Simulation summary

We ran HSE06-D3(BJ)//r²SCAN+rVV10 on chlorinated monoclinic HfO2(-111), with 9.2 Cl per nm² (1.31 nm² cell) (remark: includes the strain of a crowded layer) and found that its energy of the slab's highest occupied electronic state, with the vacuum level at zero is -8.45 eV and its conduction band minimum of the slab relative to vacuum is -3.81 eV. When the etch step (*Si)3CH + H2O(g) → (*Si)3C(OH) + H2(g) (H2O replacing H) on (000-1) face of 4H-SiC with one hydrogen atom bonded to every surface carbon atom (0.98 nm² surface cell) is calculated with r²SCAN+rVV10 (remark: on the hexagonally stacked one of this polytype's two terraces), the E_HOMO of the reacted slab (E_vac = 0, any gas product removed) is -4.31 eV, the lowest unoccupied orbital energy ε_LUMO of the slab relative to E_vac (post-step, any volatile product removed) is -1.44 eV and the post-reaction outward dipole of the simulation cell minus that of the pre-reaction surface (any gas-phase product excluded) is -0.14 e Å. When the reaction O-H* + InMe3 → O-InMe2* + CH4 (first ligand exchange) on hydroxylated monoclinic ZrO2(-111), with 4.5 bridging OH per nm² (1.33 nm² supercell) is calculated with r²SCAN+rVV10, the top of the slab's occupied states referenced to vacuum before the step is -6.53 eV, the slab LUMO energy relative to vacuum before the reaction step is -2.10 eV and the Δμ⊥ per cell (TS minus unreacted surface, positive toward vacuum) is 0.07 e Å. We ran r²SCAN+rVV10 on the etch step (*Si)CF3 + F2(g) → *SiF + CF4(g) (F2 breaking the last C-Si back bond; once the site has reacted with 2 F2; C in place of the reacting Si atom) on Si(100)-(2×1):F with one F per dimer atom (1.18 nm² surface cell) (remark: its k-points omit Γ, so the gap may be too wide) and found that its highest occupied orbital energy of the initial slab on the absolute vacuum scale is -6.85 eV and its lowest unoccupied level of the slab relative to the vacuum level before reaction is -5.26 eV.